{"formula": "BiMnSn", "sg": "#69", "case": "(010)-plane biaxial strain: -0.75%", "xc": "DFT-PBE", "maximum distance from Mn to its first-shell neighbors [angstrom]": 2.951, "ε_⊥ (normal to the (010) plane) [%]": 0.546}
{"formula": "MoO12W3", "sg": "#99", "case": "(001)-plane biaxial strain: -1.5%", "xc": "DFT-PBEsol", "remark": "doubtful", "E_strain [meV atom⁻¹]": 9.045}